DFT results

At the RPBE//rev-vdW-DF2 level, adsorbed SiI3 on CoSi(100) (mixed Co/Si termination, O precoverage 7.7 nm⁻²) (supercell area of 1.17 nm²) (remark: the same calculation in rev-vdW-DF2 missed its lab check on clean surfaces; the surface itself rearranges; the layer rearranges into a lower form than its reference; an adsorbed state may be short-lived; the layer has a lower arrangement that the search missed) shows an adsorption energy relative to that on the clean surface (positive = destabilized) of 0.44 eV.

According to HSE06 on r²SCAN geometries, an O atom (bonded to 3 Ga; 2.93 Å from the defect) at an O vacancy (charge 0; the missing O was bonded to 2 Ga and 1 Zn; nearest metals Ga at 1.6 Å, Ga at 1.8 Å, Zn at 2.5 Å, Ga at 3.0 Å and Ga at 3.3 Å) in amorphous Ga-Zn-O with Ga:Zn = 5:1 (remark: such values missed their lab check; a learned potential made the glass) has a ¹⁷O NMR quadrupolar coupling parameter C_Q of 6.30 MHz.

According to r²SCAN-D4//ωB97X-D3(BJ), gaseous Rh(NH2)2 (name: diamidorhodium) (remark: not checked against measurements; a ground state's spin is unsure) has an adiabatic IE of 7.51 eV, an adiabatic electron affinity of 1.17 eV and a VDE of the anion of 1.33 eV.

At the DFT (LDA) level, polar orthorhombic (Pca21) ZrO2 with In on 3.12% of the cation sites and Ta on 3.12% of the cation sites (stress-free, one quasi-random Zr30InTaO64 cell, uniform polarization reversal through the tetragonal structure) (remark: the same calculation in r2SCAN+rVV10 missed its lab check; real films switch at far lower fields) shows a forward-switching intrinsic Ec, from the steepest gradient of the energy–polarization path of 10.9 MV/cm and an Ec,int from the path's maximum slope, backward direction of 11.2 MV/cm.

At the rev-vdW-DF2 level, dissociation of adsorbed AlF2I into AlFI* and F* on Al-terminated Al3Ti(110) (remark: this method missed its lab check) shows an activation energy (Ea) relative to the adsorbed reactant state of 0.63 eV and a transition-state level on the energy profile, with the gas-phase reactant as zero of -1.65 eV.

According to rev-vdW-DF2, a single Mo atom adsorbed on Ru(0001) with a monolayer of H in the fcc hollow sites (remark: the same calculation in r2SCAN+rVV10 missed its lab check on metal adatoms; the adatom is metastable, as it's lower once it enters or rearranges the surface) has a ΔE_ads from the free atom (negative = exothermic) of -3.616 eV.

According to DFT-HSE06, diffusion of interstitial sulfur in low quartz (silica) (path: the lowest for long-range travel along one line, charge -2) (remark: a rival form or path lies close; not checked against measurements) has a lowest principal value of the elastic dipole difference, saddle point minus orientation-averaged ground state (positive = expansive) of -2.2 eV, a second-largest eigenvalue of the migration dipole tensor P_sad − ⟨Pgs⟩, ground state averaged over its orientations, positive sign for dilation of 2.5 eV and a ΔP_max, largest principal elastic dipole of the transition state after subtracting the orientation-averaged ground-state dipole (positive for dilatation of the crystal) of 4.3 eV.

According to DFT-r2SCAN, Sc_{Ga}-V_{Ga} in gallium nitride (spin-polarized, total moment 3 μB at charge state 0 and 2 μB at charge state -1) (remark: the spin is unsure; such values missed their lab check) has an E_rel (q = 0, from the q = -1 geometry) of 0.39 eV, a mean number of phonons emitted (Huang–Rhys factor) on relaxing in charge state 0 from the charge -1 geometry of 9.8, a 1D effective phonon energy ħΩ, charge 0, 0/-1 CCD of 30 meV, an E_rel (q = -1, from the q = 0 geometry) of 0.40 eV, a mean number of phonons emitted (Huang–Rhys factor) on relaxing in charge state -1 from the charge 0 geometry of 9.4 and a 1D effective phonon energy ħΩ, charge -1, 0/-1 CCD of 33 meV.

According to DFT-r2SCAN, an In atom (bonded to 5 O; 3.60 Å from the defect) at interstitial H (charge -1; as H on metal; nearest metals In at 1.9 Å, In at 2.3 Å, In at 2.9 Å, Ga at 3.1 Å and Ga at 3.4 Å) in amorphous oxide with a metal composition of In:Ga:Zn = 10:1:1 (remark: such values missed their lab check, which had only other elements; a learned potential made the glass; usually not the lowest form at this charge) has an indium-115 quadrupolar coupling C_Q of 246 MHz and an EFG asymmetry parameter η of 0.31.

At the DFT-r2SCAN level, an O vacancy with added N near the interface of orthorhombic Hf0.5Zr0.5O2(100) on amorphous SiO2 (offset 0.3 Å from interface no. 1 toward the interior of the orthorhombic Hf0.5Zr0.5O2) (remark: one site in one model; not checked against measurements) shows a detachment energy of nitrogen as a free atom, with the charge state staying at 0 of 5.23 eV, a detachment energy of nitrogen as a free atom, with the charge state staying at -1 of 8.01 eV, a binding energy (positive if bound) relative to a free N atom (Fermi level at mid-gap of orthorhombic Hf0.5Zr0.5O2) of 4.43 eV and a binding energy (positive if bound) relative to a free N atom (Fermi level at the CBM of orthorhombic Hf0.5Zr0.5O2) of 7.83 eV.

According to rev-vdW-DF2, Si2H6 on Si-terminated NbSi2(10-12) with 5.2 I atoms per nm² preadsorbed (supercell area of 1.53 nm²) (remark: the surface itself rearranges; an adsorbed state may be short-lived) has a longest Si-H bond length in the adsorbate of 1.50 Å and an intramolecular Si–Si bond length of the adsorbed species of 2.35 Å.

At the ωB97X-D3(BJ) level, the product complex of the gas-phase reaction RuO4 + Si(NH2)3 → RuO3 + Si(O)(NH2)3 (doublet; second reactant: a molecular model of a K centre, which is a threefold Si with an unpaired electron; surface modeled: silicon nitride) shows a length of the Ru–O bond that is cleaved in the reaction of 1.88 Å, a bond order (Mayer) of the Ru–O bond broken on going from reactants to products of 0.81, a Si-O internuclear distance for the bond formed in going from reactants to products of 1.67 Å and a MBO of the Si–O bond that forms in the reaction of 1.08.